amorphous HfO2 with a surface OH density of 6.7 nm⁻², F atom (in CHF2; bonded to C, and to Hf of the surface) of reacted CF2 (turned into CHF2 (with H from the slab, on Hf and O)), adsorbate coverage of 0.84 per nm² / HSE06 ΔSCF on r²SCAN+rVV10 geometries (remark: not checked against measurements; one small patch, and a learned potential made the glass; other products may be lower) / core-level F 1s binding-energy shift (relative to F bonded to C in gaseous CF2) -4.58 eV